compound; theory; remark; result
L12 AlZr₃; PBEsol + Boltzmann transport; the same calculation in r2SCAN missed its lab check; "electron mean free path at 295 K, ρλ/ρph 4.62 nm; electronic mean free path at 295 K, weighted by contribution to the current 4.96 nm"
the gas-phase dissociation ScO(OH) → Sc(OH) + O; r2SCAN-D4//ωB97X-D3(BJ); not checked against measurements; BDE(0 K) 6.96 eV